Simulation summary

Compound & System & Theory & Remark & Binding energy (positive if bound) relative to 2 separate atoms of interstitial H 2.1 Å into the amorphous Al$_2$O$_3$, Fermi level at the CBM of amorphous Al$_2$O$_3$ [eV] \\
\hline
missing O atom with 2 H atoms added, near the boundary of amorphous Al$_2$O$_3$ on amorphous SiO$_2$ & 1.2 Å from interface 1 on the amorphous Al$_2$O$_3$ side & HSE06 & one site in one model; a nearby site is lower; a lower state of another sort isn't counted; not checked against measurements & -0.84 \\